We ran DFT-PBEsol on a neutral Pt vacancy (next to 3 Ni and 9 Pt) in Pt3Ni (P-6m2) (36-atom cell) and found that its DOS near E_F (about ±0.4 eV) is 1.540 states/eV per atom, its degree of spin polarisation around E_F is -34.95 % and its max. atomic spin moment m_s is 0.921 Bohr magnetons.

When Ba_{Cs} in CsTcCl6 (#166) (1 in 4) is calculated with optB88-vdW (remark: doubtful: the average over energy may be far from the value at the Fermi level itself, and can even change the other way), the DOS near E_F (about ±0.4 eV) is 0.866 states/eV per atom.

When Ti2Sn (P63/mmc) is calculated with HSE12, the DOS near E_F (about ±0.4 eV) is 0.349 states/eV per atom.

We ran DFT-PBEsol on a neutral Mo vacancy in MoPd4 (I4/m) (30-atom cell) and found that its DOS near E_F (about ±0.4 eV) is 0.925 states/eV per atom.

We ran AM05 on rock-salt GaTe (Fm-3m) and found that its DOS near E_F (about ±0.4 eV) is 0.391 states/eV per atom.

When PtAu2Zn (#119) is calculated with r2SCAN+SOC, the DOS near E_F (about ±0.4 eV) is 0.267 states/eV per atom.

When SrFe2PAs (#107) is calculated with SCAN+rVV10, the DOS near E_F (about ±0.4 eV) is 0.589 states/eV per atom.

We ran r2SCAN+D3(BJ)+SOC on rock-salt indium arsenide (#225) and found that its DOS near E_F (about ±0.4 eV) is 0.524 states/eV per atom.

When Ba_{Sr} in Sr2Rh3Sn (#166) (1 in 8) is calculated with mBEEF, the DOS near E_F (about ±0.4 eV) is 0.554 states/eV per atom.

We ran vdW-DF2 on neutral Vac_{N} (site 1 of 2) in Sc2Hf3NbN6 (#12) (36-atom cell) and found that its DOS near E_F (about ±0.4 eV) is 0.279 states/eV per atom.

We ran r2SCAN+SOC on Ir_{Pt} in Hf6PtSn (#200) (1 in 4) and found that its DOS near E_F (about ±0.4 eV) is 0.923 states/eV per atom.

When a neutral Ti vacancy (next to 3 Ti, 12 Zn and 1 Zr) in ZrTi3Zn8 (P3m1) (36-atom cell) is calculated with DFT-PBEsol, the DOS near E_F (about ±0.4 eV) is 0.734 states/eV per atom, the degree of spin polarisation around E_F is -9.85 %, the total spin moment m_s of the cell is 10.7 Bohr magnetons and the max. atomic spin moment m_s is 0.998 Bohr magnetons.

When Be_{Si} in ε-FeSi-type nickel monosilicide (6.25% Be) is calculated with DFT-r2SCAN, the DOS near E_F (about ±0.4 eV) is 0.285 states/eV per atom.

We ran DFT-PBEsol on LaZnAl (#62) and found that its DOS near E_F (about ±0.4 eV) is 0.596 states/eV per atom.

We ran HSE12s on Nb_{Ta} in Ta2RhAl3 (#194) (1 in 12) and found that its DOS near E_F (about ±0.4 eV) is 0.483 states/eV per atom.

We ran HISS on Zr2WSi2 (P4/mbm) and found that its DOS near E_F (about ±0.4 eV) is 0.258 states/eV per atom.

When Hf_{Ti} in TiRh4Zn2Al (#123) (1 in 4) is calculated with r2SCAN+SOC, the DOS near E_F (about ±0.4 eV) is 0.240 states/eV per atom.

When Sr8Cu7Pd (#38) (close pair) is calculated with DFT-HSE06, the DOS near E_F (about ±0.4 eV) is 0.487 states/eV per atom.

When Nb2MoSe2Te4 (#156) is calculated with r2SCAN+SOC, the DOS near E_F (about ±0.4 eV) is 0.592 states/eV per atom.

When P_{Se} in CuTeSe (#198) (25% P) is calculated with DFT-r2SCAN, the DOS near E_F (about ±0.4 eV) is 0.615 states/eV per atom.

When Sb_{Se} (site 6 of 6) in HfTiSSe3 (#156) (1 in 18) is calculated with rVV10, the DOS near E_F (about ±0.4 eV) is 0.435 states/eV per atom.

When BaCa2Zn2Ga2 (#166) is calculated with DFT-PBEsol, the DOS near E_F (about ±0.4 eV) is 0.537 states/eV per atom.

We ran DFT-PBEsol on In_{Pd} in MgSc4PdCu2 (#166) (1 in 4) and found that its DOS near E_F (about ±0.4 eV) is 0.881 states/eV per atom.

We ran DFT-r2SCAN on Fe_{Ni} (site 2 of 2) in Ni2AgCuIn8 (#89) (1 in 4) and found that its DOS near E_F (about ±0.4 eV) is 0.427 states/eV per atom, its degree of spin polarisation around E_F is -7.22 %, its total spin moment m_s of the cell is 3.14 Bohr magnetons and its max. atomic spin moment m_s is 2.845 Bohr magnetons.

We ran DFT-r2SCAN on a neutral Ti-on-As antisite in Ti6AuAs2 (P31m) (27-atom cell) and found that its DOS near E_F (about ±0.4 eV) is 0.885 states/eV per atom.

We ran DFT-PBEsol on Mn2FePtNi4 (#65) (remark: doubtful: it relaxed to a cell whose proportions differ from the given one's by over 8%) and found that its DOS near E_F (about ±0.4 eV) is 1.147 states/eV per atom, its degree of spin polarisation around E_F is 13.63 %, its modulus of rigidity (Hill average) is 87.84 GPa, its E_Hill is 226.2 GPa, its maximum zone-centre phonon frequency ω_max of the modelled cell is 299.1 cm⁻¹ and its max. atomic spin moment m_s is 2.845 Bohr magnetons.

When 1T-vanadium disulfide is calculated with HSE06+D3(BJ), the DOS near E_F (about ±0.4 eV) is 0.054 states/eV per atom, the degree of spin polarisation around E_F is 56.55 % and the max. atomic spin moment m_s is 1.158 Bohr magnetons.

We ran optPBE-vdW on neutral N_{i} in Ta5V5Si6 (#38) (32-atom cell) and found that its DOS near E_F (about ±0.4 eV) is 0.641 states/eV per atom.

We ran r2SCAN+SOC on Au_{Pt} (9-fold site) in BaPt3As (#15) (1 in 18) and found that its DOS near E_F (about ±0.4 eV) is 0.462 states/eV per atom.

We ran HLE17 on Hf2Ta3Nb2C7 (#166) and found that its DOS near E_F (about ±0.4 eV) is 0.317 states/eV per atom.

When Co13Au2Ni12 (Cm) (close pair) is calculated with DFT-PBEsol, the DOS near E_F (about ±0.4 eV) is 1.092 states/eV per atom, the degree of spin polarisation around E_F is -64.00 %, the total spin moment m_s of the cell is 28.44 Bohr magnetons, the max. atomic spin moment m_s is 1.721 Bohr magnetons and the pair interaction energy (negative = attractive) is 0.040 eV.

When neutral Vac_{Sr} in SrRuP (#129) (24-atom cell) is calculated with vdW-DF3-opt2, the DOS near E_F (about ±0.4 eV) is 0.547 states/eV per atom.